{"formula": "Fe1 P2 W1", "sg": "P63/mmc", "xc": "r2SCAN", "N(E) within ~0.4 eV of E_F [states/eV per atom]": 0.682}
{"formula": "Al2 Lu1 Ni1", "sg": "Cmcm", "xc": "PBEsol", "volume [A^3/atom]": 17}
{"formula": "At2 Pb1", "case": "freestanding sheet", "xc": "HISS+SOC", "computed E_g [eV]": 1.5}
{"formula": "hexagonal Ti3Sn", "xc": "optB88-vdW", "remark": "doubtful: it includes the strain energy of another functional's geometry", "ΔH_f [eV atom⁻¹]": -0.3}
{"formula": "Zr2Sn2S4Se3Te", "sg": "P3m1", "case": "4 + 4 superlattice", "xc": "rev-vdW-DF2", "ΔH_f [eV atom⁻¹]": -0.9}
{"formula": "Ga1 N1 Y3", "sg": "Pm-3m", "xc": "r2SCAN", "N(E) within ~0.4 eV of E_F [states/eV per atom]": 0.365}
{"formula": "Co1 Ni1 Si3 V1", "sg": "R3m", "xc": "PBE0", "computed E_g [eV]": 1.4}
{"formula": "RhZn2Ga", "sg": "P21/m", "xc": "PBEsol", "N(E) within ~0.4 eV of E_F [states/eV per atom]": 0.346}